Simulation summary

With r²SCAN, we obtain for cubic double perovskite Ba$_{2}$CaO$_{6}$Os a density of 6.82 g/cm³, an energy above competing phases of -63 meV/atom, a cohesive energy of 5.67 eV/atom and a states at Fermi level of 0.52 per eV per atom.